Within DFT-PBEsol, ordered Pd2Ge0.5Si0.5 (P4mm, tetragonal) (lattice parameters set to Ni4GeSi values) is found to have a 300 K lattice-scattering resistivity in the basal plane of 12.06 uOhm cm, a phonon-limited resistivity along the c axis at 300 K of 15.13 uOhm cm, a λe-ph of 0.155 and an electron MFP at 300 K of 26.54 nm. Within DFT (LDA), Cu2SiS3 (Cmc21) (remark: doubtful: it includes the strain energy of another functional's geometry) is found to have a ΔEf of -0.58 eV atom⁻¹. Within DFT (r2SCAN), w-boron nitride ([11-20] axis strained uniaxially by -4.5%) is found to have an average lateral strain of 0.409 %. Within DFT (r2SCAN), Pb2Zn2S3Te (Pm, monoclinic) (remark: doubtful) is found to have an effective mass of electrons of 0.48 mₑ. ordered CrS1.5Se0.5 (P3m1, trigonal) (P = 4 GPa) was studied in LDA+U (remark: without LO-TO splitting), where its top zone-centre optical mode equals 520 cm^-1. wolframite-type ScTaO4 (P2/c) (-3% uniaxial strain along [010], other dimensions held) was studied in hybrid DFT (HSE06), where its computed minimum direct band gap equals 5.890 eV, its strain energy per atom equals 9.186 meV per atom and its uniaxial stress (+ tensile, − compressive) equals -8.528 GPa. VRhGe (F-43m) was studied in PET-OMat-S (machine-learned potential), where its lowest zone-center optical phonon frequency (negative if imaginary) equals 219.5 cm^-1, its mean κ_lat (T = 300 K) equals 25.03 W/mK and its isotopically pure lattice thermal conductivity κ_pure at 300 K, averaged over x, y and z equals 26.02 W/mK. YAgS2 (P212121) (on the lattice of YAgSe2) was studied in DFT-PBEsol, where its lowest zone-center optical phonon frequency (negative if imaginary) equals 24.68 cm^-1. Ca2LaP2 (R-3m, rhombohedral) was studied in r²SCAN+D3(BJ), where its density of electronic states g(E) within roughly 0.2 eV on either side of the Fermi level equals 0.269 states/eV per atom. SrCaMgPAs (Cmc21, orthorhombic) was studied in EV93, where its ε∞ (isotropic average) equals 7.757 and its n∞ (orientational average) equals 2.785. silicon carbide (Imm2, orthorhombic) (P = 8 GPa) was studied in DFT-PBEsol (remark: doubtful: the gap is so narrow that the bands may be crossed or inverted), where its computed Eg equals 0.08 eV. When SiC (phase not stated) at ambient pressure is measured, the band gap is 2.86 eV (298 K, one of two polymorphs). Ni3Pb (Pm-3m, cubic) was studied in DFT (r2SCAN), where its density of electronic states g(E) within roughly 0.2 eV on either side of the Fermi level equals 0.681 states/eV per atom and its Fermi velocity averaged over the Fermi surface equals 1.379 10⁵ m/s. Within DFT-PBEsol, Cs2SrCaI2Br4 (I4/mmm, tetragonal) is found to have an effective mass of electrons of 0.32 mₑ. Within MS-PBEl, LaTi2Zn (P4/mmm, tetragonal) (remark: doubtful) is found to have a density of electronic states g(E) within roughly 0.2 eV on either side of the Fermi level of 0.819 states/eV per atom. Hf2Mo (I4/mmm, tetragonal) (lattice parameters set to Ti2Mo values) was studied in hybrid DFT (HSE06), where its computed Eg equals 0.00 eV. Ba3As5PN8O6 (P1) was studied in DFT-PBEsol (remark: doubtful: the cell isn't fully relaxed), where its speed of sound (longitudinal, polycrystalline) equals 4.895 km s⁻¹, its speed of sound (shear waves, polycrystal) equals 2.717 km s⁻¹ and its θD^el equals 370.2 K.